{"formula": "rhombohedral Cu2KO3Rb", "sg": "R-3m", "xc": "PBE", "theoretical density [g/cm3]": 2.796, "average distance from each atom to its closest neighbor [Å]": 2.176, "lattice constant a [Å]": 6.219, "cell parameter along the c axis [Å]": 15.94, "avg. NN distance at the Cu site (3 neighbors) [Å]": 1.826}